## C₁₄H₁₀Br₂ (#14), at a pressure of 0.5 GPa
r2SCAN+D3(BJ) results
theoretical band gap: 3.58 eV